First-principles data

compound & space group & system & theory & result \\
\hline
manganese aluminum & Pm$\bar{3}$m & $\mathrm{Zn_{Al}}$ center, 1/16 substitution & r2SCAN & lattice constant a 3.031 Å; mean distance from the doped site to its 8 nearest neighbours 2.627 Å; change in volume per atom 0.026 % \\
RuCo & R$\bar{3}$m & $\mathrm{Ag_{Ru}}$ center (next to 6 Co and 6 Ru), Ag doping level: 6.25% & r2SCAN & lattice constant a 2.638 Å; lattice constant c 50.59 Å; mean distance from the doped site to its 12 nearest neighbours 2.645 Å; change in volume per atom 0.874 % \\